Simulation summary

Compound & Symmetry & Method & Result \\
\hline
orthorhombic Ni₁₁CeSb & Imm2, #44 & DFT-PBE & magnetic moment 0.12 μ_B/atom \\
rhombohedral Pb₃As₂O₈ & R3̄m, #166 & DFT-HSE06 & theoretical band gap E_g 4.27 eV \\
Sr3Lu8CdO16 & Pm & DFT-HSE06 & theoretical band gap E_g 4.15 eV \\
cubic MnKCl₃ & - & r2SCAN+U+rVV10 & magnetic moment 0.00 μ_B/atom \\